Simulation summary

## Ti2SnO6 (#162)
PBEsol results
static k value: 47.3

## ordered BaSe0.25S0.5Te0.25 (#47), +1.5% strain along the [001] axis, no transverse cell relaxation
r2SCAN results
static k value: 17.3

## CdGeO3 ilmenite (R-3)
r²SCAN+D3(BJ)-ATM results
static k value: 12.3

## Au2HPS4 (#1), +3% (001) biaxial strain
PBEsol results
static k value: 7.0

## BeZn3Te4 (#215), +1.5% (001) biaxial strain
r2SCAN results
static k value: 10.2

## ordered Ca0.25Sr0.75S (#123)
r2SCAN results
static k value: 11.4

## MgCu2SiSe4 (#31), +2.4% strain along the [010] axis, no transverse cell relaxation
PBEsol results
remark: doubtful
static k value: 10.6

## rock-salt BaTe (Fm-3m)
r2SCAN results
static k value: 11.7